Simulation summary

| Formula | Space group | Functional | Result | expt. |
|---|---|---|---|---|
| orthorhombic potassium cadmium trifluoride | - | r2SCAN | mass density 4.28 g/cc; formation energy with respect to competing phases -19 meV per atom; cohesive energy 3.62 eV per atom | - |
| NaGaS2 | C2/c | vdW-DF3-opt2 | mass density 3.09 g/cc | - |
| TaRuSi | Pnma | PBE | mass density 11.57 g/cc; formation energy with respect to competing phases -112 meV per atom; cohesive energy 7.14 eV per atom; DOS at the Fermi level 0.71 per eV per atom | - |
| TlTe | R3m | r2SCAN+rVV10 | mass density 7.42 g/cc; formation energy with respect to competing phases 161 meV per atom; cohesive energy 2.54 eV per atom; DOS at the Fermi level 0.08 per eV per atom | TlTe (tetragonal, I4/mcm): density 8.42 g/cm³ |
| Ca3Ni7B2 | R-3m | PBE | mass density 5.63 g/cc; cohesive energy 4.64 eV per atom; DOS at the Fermi level 0.24 per eV per atom | - |
| RbClO3 (rubidium chlorate) | R3m | r2SCAN | mass density 3.24 g/cc; formation energy with respect to competing phases 97 meV per atom; cohesive energy 2.92 eV per atom | density 3.19 g/cm³ (given as specific gravity) |
| Ni4Be2Al3 | I4/mmm | PBE | mass density 5.60 g/cc; formation energy with respect to competing phases 28 meV per atom; cohesive energy 4.61 eV per atom; DOS at the Fermi level 0.40 per eV per atom | - |
| MgCdBe2Te4 | I-42m | r2SCAN+rVV10 | mass density 4.96 g/cc; formation energy with respect to competing phases 61 meV per atom; cohesive energy 3.17 eV per atom | - |